When the point defect Feᵢ in c-boron nitride (charge +1, 1 unpaired electron) is calculated with r2SCAN (remark: rough, as an atom is too loosely held to be harmonic), the stretching force constant between Fe and N (the 5th nearest N) is 12.1 eV/Å² and the stretching force constant between Fe and N (the 6th nearest N) is 10.8 eV/Å².